DFT results

We ran optB86b-vdW on r²SCAN geometries on Re impurity in NbN (P-6m2) (rich limits set by the pure elements or spontaneous vacancies, ignoring other compounds) (remark: the same calculation in r2SCAN missed its lab check) and found that its equilibrium activation energy for diffusion by the Nb vacancy mechanism, relative to its most stable site (Nb-rich limit) is 6.69 eV and its equilibrium activation energy for diffusion by the Nb vacancy mechanism, relative to its most stable site (N-rich limit) is 4.02 eV.

We ran DFT-r2SCAN on Pd impurity in Nb4N3 (I4/mmm) (rich limits set by the pure elements or spontaneous vacancies, ignoring other compounds) (remark: this method missed its lab check) and found that its equilibrium activation energy for diffusion by the Nb vacancy mechanism, relative to its most stable site (Nb-rich limit) is 4.88 eV and its equilibrium activation energy for diffusion by the Nb vacancy mechanism, relative to its most stable site (N-rich limit) is 3.25 eV.

We ran DFT-r2SCAN on dissolved Ni in NbC (Fm-3m) (rich limits set by the pure elements or spontaneous vacancies, ignoring other compounds) (remark: this method missed its lab check; this route is in doubt) and found that its equilibrium activation energy for diffusion by the Nb vacancy mechanism, relative to its most stable site (Nb-rich limit) is 7.36 eV, its equilibrium activation energy for diffusion by the C vacancy mechanism, relative to its most stable site (Nb-rich limit) is 2.58 eV, its equilibrium activation energy for diffusion by the Nb vacancy mechanism, relative to its most stable site (C-rich limit) is 7.17 eV and its equilibrium activation energy for diffusion by the C vacancy mechanism, relative to its most stable site (C-rich limit) is 2.64 eV.

We ran optB86b-vdW on r²SCAN geometries on Co impurity in NbSi2 (P6222) (rich limits set by the pure elements or spontaneous vacancies, ignoring other compounds) (remark: the same calculation in r2SCAN missed its lab check; this route is in doubt) and found that its equilibrium activation energy for diffusion by the Nb vacancy mechanism, relative to its most stable site (Nb-rich limit) is 9.37 eV and its equilibrium activation energy for diffusion by the Nb vacancy mechanism, relative to its most stable site (Si-rich limit) is 6.31 eV.